{"formula": "α-cristobalite SiO2(101) with 4.9 single silanols per nm²", "case": "C atom (in C10H26HfN3; bonded to 2 H, N and C; one of 5 alike) of the adsorbed product of the step O-Hf(NEt2)3* → O-Hf(NHEt)(NEt2)2* + CH2=CH2 (earlier: Hf(NEt2)4 binds at O-H and loses NEt2 as HNEt2), coverage 0.61 per nm²", "xc": "r²SCAN ΔSCF on r²SCAN+rVV10 geometries", "remark": "its lab check passed, but had no case like this; the product may have lower forms", "EB(C 1s) (adsorbate-free surface E_vac = 0, calibrated to one experimental line) [eV]": 290.74}
{"formula": "InGaZnO4", "sg": "P2/m", "case": "Rh on Ga's site, Ga and Zn ordered in rows, charge +2, atom: Zn with 5 O at 1.95 to 2.27 Å, 3.4 Å from the defect", "xc": "r²SCAN ΔSCF", "remark": "such values missed their lab check, which had only other elements", "ΔBE(Zn 2p) vs. defect-free bulk [eV]": 0.86, "Zn 2p BE shift due to initial-state effects, relative to the perfect lattice [eV]": 1.20, "final-state term of the Zn 2p CLS (referenced to the defect-free bulk) [eV]": -0.34}
{"formula": "PO* + * → O* + P* on Rh(111), with * a surface site", "xc": "rev-vdW-DF2", "remark": "not checked against measurements", "reaction energy at infinite separation of the adsorbed species [eV]": 0.19}
{"formula": "pristine Cu(111)", "case": "surface Cu atom (bonded to H and 9 Cu, and to Si of the adsorbate; 0.1 Å above the adsorbate-free surface's top heavy atom; one of 2 alike) beside intact adsorbed SiH2Cl2, adsorbate coverage of 1.14 per nm²", "xc": "r²SCAN+rVV10", "bonded Cu–H distance [Å]": 1.61, "d_min(Cu–Cu) [Å]": 2.49, "maximum bond distance r_max(Cu–Cu) [Å]": 2.60, "interatomic distance of the Cu-Si bond (substrate to adsorbate) [Å]": 2.30}
{"formula": "amorphous In-Ga-Zn oxide (In:Ga:Zn = 1:1:2)", "case": "Zn atom (bonded to 4 O at 1.93 to 2.05 Å) (the higher in coupling of 2 such), defect-free, quenched sample 5", "xc": "r2SCAN", "remark": "such values missed their lab check; a learned potential made the glass", "⁶⁷Zn quadrupolar coupling constant C_Q [MHz]": 26.4, "asymmetry parameter of the nuclear quadrupole interaction": 0.23}
{"formula": "crystalline germanium (Fd-3m) doped to 1.4×10²¹ cm⁻³ with substitutional tin (3.12 atomic percent)", "case": "periodic dopants in charge state q = 0, undoped lattice parameters from r2SCAN, w/o SOC, CB edge taken as Ec(L)", "xc": "LAK on r²SCAN geometries", "remark": "not checked against measurements", "height of the zone-center valley above the bottom of the conduction band in the pure host [eV]": 0.032, "Δ(EΓ − Ec) of the Γ conduction valley on doping [eV]": 0.011, "energy separation of the Δ valley at 0.81 ΓX from the conduction band edge in the undoped material [eV]": 0.301, "(EΔ − Ec)_doped − (EΔ − Ec)_undoped for the conduction valley at k = 0.81 ΓX [eV]": -0.032}
{"formula": "regular Si–O bond near the interface between amorphous InGaZnO4 and amorphous SiO2 on top of it", "case": "0.1 Å into the amorphous InGaZnO4 from interface 2, total charge 0, reaction: Si-O + H2 → Si-H + H-O", "xc": "r²SCAN+rVV10", "remark": "one path at one site in one model; an end point may not be fully relaxed; more than one step, with one saddle converged; the path dips below its start; not checked against measurements", "activation barrier in the forward direction [eV]": 1.80}
{"formula": "β-Si3N4(0001) slab terminated by 6.0 NH2 and 6.0 NH per square nanometer of surface", "case": "Hf atom (in F5H5HfN3W; bonded to 3 N and F, and to 3 N of the surface) of the adsorbed product of the step Hf-N-H* + WF6 → Hf-N-WF5* + HF (earlier: HfCl4 binds at N-H and loses Cl as HCl, then NH3 replaces the grafted group's Cl with NH2, releasing HCl (three times)), adsorbate coverage of 0.67 per nm²", "xc": "PBEsol ΔSCF on r²SCAN+rVV10 geometries", "remark": "not checked against measurements; the product may have lower forms; less sure for a transition metal in a compound", "hafnium 4f7/2 core-electron binding energy shift (ΔCEBE) from Hf bonded to 4 Cl in gaseous HfCl4 [eV]": -4.40}
{"formula": "reaction 13/3 [Al(CH3)2Cl]2(g) + TiI4(g) → Al3Ti(s) + 13/3 Al(CH3)Cl2(g) + 4/3 AlI3(g) + 13 CH3(g)", "xc": "RPBE//rev-vdW-DF2", "remark": "this method missed its lab check, putting depositions too far uphill", "electronic reaction energy ΔEr [eV]": 25.79, "ΔG_rxn (200 °C, each gas at 1 bar) [eV]": 14.97, "ΔG_rxn (300 °C, each gas at 1 bar) [eV]": 13.02, "ΔG_rxn (400 °C, each gas at 1 bar) [eV]": 11.10}
{"formula": "decomposition of surface-bound CCHCCHCH(C)O to surface-bound CCHCCCH(C)O and hydrogen adatom on Ru(10-15)", "xc": "harmonic transition-state theory on optB88-vdW//rev-vdW-DF2", "remark": "the same calculation in rev-vdW-DF2 missed its lab check on barriers", "decadic logarithm of the forward rate coefficient in s⁻¹ at 200 °C": 4.7, "decadic logarithm of the forward rate coefficient in s⁻¹ at 300 °C": 6.4, "decadic logarithm of the forward rate coefficient in s⁻¹ at 400 °C": 7.5, "log10 kb (s⁻¹ per site, unit coverages) at 300 °C": 6.7}
{"formula": "outward diffusion of O at the Al/Co-terminated CoAl(110) surface", "case": "1.5 O atoms/nm², from its most stable site 2.15 to 4.3 Å deep to that up to 2.15 Å deep", "xc": "r²SCAN+rVV10 + harmonic transition-state theory on rescaled rev-vdW-DF2 geometries and vibrations", "remark": "not checked against measurements; the slab may have a lower magnetic state; almost no barrier, so only a formal rate", "log10 k (k in s⁻¹) at 200 °C": 13.0, "log10 k (k in s⁻¹) at 300 °C": 13.0, "log10 k (k in s⁻¹) at 400 °C": 13.0}
{"formula": "monolayer SnSe in the SnS structure", "case": "εxx = εyy = +4%, uniform P → −P switching in a fixed cell", "xc": "LDA", "remark": "not checked against measurements", "polarization switching barrier [meV per 4-atom cell]": 5.53}
{"formula": "the reactant complex of the gas-phase reaction MoO2Br2 + SiF(OH)(OSiH3)2 → MoO2(OSiF(OSiH3)2)Br + HBr", "case": "singlet; second reactant: a molecular model of a silanol beside a fluoride; surface modeled: silica", "xc": "ωB97X-D3(BJ)", "length of the Mo–Br bond that is cleaved in the reaction [Å]": 2.43, "Mayer bond order (MBO) of the Mo–Br bond cleaved during the reaction": 0.97, "length of the H–O bond that is cleaved in the reaction [Å]": 0.96, "Mayer bond order (MBO) of the H–O bond cleaved during the reaction": 0.91, "Mo-O bond distance (bond that forms during the reaction) [Å]": 2.46, "Mayer bond order (MBO) of the Mo–O bond created during the reaction": 0.19}
{"formula": "NbSi2", "sg": "P6222", "case": "Co on Si's site", "xc": "PBEsol", "remark": "not checked against measurements", "relative formation energy of Co (most stable site = 0) under extreme Nb-rich conditions, at which a native defect forms at no energy cost [eV]": 0.00, "relative formation energy of Co (most stable site = 0) under extreme Si-rich conditions, at which a native defect forms at no energy cost [eV]": 3.87, "defect formation energy relative to the lowest-energy Co site, with chemical potentials halfway between their extremes [eV]": 0.60}
{"formula": "H/Si(100)-(2×1) (1 ML, one H per dimer atom)", "case": "Cl atom (in Cl2HMoO; bonded to Mo; one of 2 alike) of reacted MoO2Cl2 (split into Cl2HMoO (with H from the slab, on Si) and O (on Si)), adsorbate coverage of 0.85 per nm²", "xc": "r²SCAN ΔSCF on r²SCAN+rVV10 geometries", "remark": "not checked against measurements; other products may be lower; less sure, as electrons probably drifted into a level that the hole pulls down", "Cl 2p3/2 core-level shift (CLS) from the line of Cl bound to Mo in gas-phase MoO2Cl2 [eV]": -2.85, "electronic relaxation part of the chlorine 2p3/2 XPS shift, referenced to Cl attached to Mo in MoO2Cl2 vapour [eV]": -2.06}
{"formula": "TiCl4 on fluorinated bixbyite In2O3(111) (10.1 F/nm²)", "case": "intact molecule, surface coverage 0.56 nm^-2", "xc": "r²SCAN+rVV10", "remark": "distant slab atoms move, so it may depend on the cell's size; one of several forms of this termination; at best metastable, as a reacted form is lower in r2SCAN+rVV10; a bond of the surface opens", "sum of the net atomic Bader charges over the adsorbate [e]": 0.09, "ΔE_vac on adsorption [eV]": -0.17}
{"formula": "rutile titanium dioxide", "sg": "P42/mnm", "case": "O vacancy, charge +1, spin 1/2, about Cs symmetry, nucleus: Ti with 5 O at 1.75 to 1.98 Å, 2.84 Å from the atom with the most spin", "xc": "PBEsol on HSE06 geometries", "remark": "not checked against measurements; the defect's images may have set the spin's place; its structure isn't quite that of the measured centre", "CQ(⁴⁷Ti) [MHz]": 46.8}
{"formula": "w-AlN with mutually compensating cation and nitrogen vacancies (2.08% and 2.08% of the respective sublattices)", "case": "unstrained Al47N47 supercell", "xc": "r²SCAN+rVV10", "clamped static relative permittivity perpendicular to the c axis": 7.84, "static dielectric constant along c at fixed strain": 10.12}
{"formula": "reaction Al(CH3)3* → Al(CH3)2* + CH3* on Al/Ni-terminated NiAl(110) precovered with 8.5 CO per nm²", "case": "in-plane cell area 0.94 nm²", "xc": "r²SCAN+rVV10//rev-vdW-DF2", "remark": "this method puts whole depositions too far uphill; it may split as it lands", "reaction energy at infinite separation of the adsorbed species [eV]": -0.11}
{"formula": "a free-standing (100) film of 7 cation layers cut from monoclinic (P21/c) Hf0.5Zr0.5O2", "case": "Hf and Zr in alternate planes, bare", "xc": "r²SCAN+rVV10", "remark": "not checked against measurements", "surface stress σs parallel to the 5.21 Å side of the cell (+ tensile, − compressive) [N/m]": 1.88, "surface stress component perpendicular to the 5.21 Å axis (positive in tension) [N/m]": 1.57, "surface shear stress magnitude along the 5.21 Å cell vector [N/m]": 2.63}
{"formula": "ordered Ga0.125Al0.875N", "sg": "Cm", "case": "B dopant on a N site, ordered alloy, Wyckoff position 4b coordinated by 3 Al and 1 Ga atoms at 1.90 Å on average", "xc": "DD-RSH-CAM", "ZPL (h⁺ capture at q = -1) [eV]": 3.31, "E_rel (h⁺ capture at q = -1) [eV]": 0.73, "mean energy of the phonons coupled to hole capture by a centre of charge -1 [meV]": 75, "lower-bound Huang-Rhys factor for capture of a hole by the defect with charge -1": 9.7, "classical barrier for nonradiative hole capture in charge state -1 [eV]": 2.26, "vertical emission energy for radiative hole capture by the -1 state [eV]": 2.57}
{"formula": "reaction O2* → 2 O* on Sc/Si-terminated ScSi(010) (axes c < a < b)", "xc": "RPBE//rev-vdW-DF2", "remark": "the program warned about an electronic state; it probably has a faster way to split", "Ea from the adsorbed reactant [eV]": 0.37, "transition-state energy referenced to the vapor-phase reactant [eV]": -3.06}
{"formula": "first intermediate in the aqueous cleavage of the Si-O bond of Si(OH)3-OAs(OH)2 (a cluster model of arsenic-doped oxide) by water", "case": "3 further explicit waters, in pure water, associative path; at this point: adduct", "xc": "B3LYP-D4/C-PCM", "Si-O bond distance (bond to the leaving group) [Å]": 1.742}
{"formula": "Ga2O3 in the amorphous phase", "case": "O atom (bonded to 3 Ga; 3.23 Å from the defect) at interstitial H (charge +1; as a hydroxyl; nearest metals Ga at 2.5 Å, Ga at 2.7 Å, Ga at 2.8 Å, Ga at 2.8 Å and Ga at 2.8 Å)", "xc": "HSE06 on r²SCAN geometries", "remark": "such values missed their lab check; a learned potential made the glass", "¹⁷O NMR quadrupolar coupling parameter C_Q [MHz]": 6.77}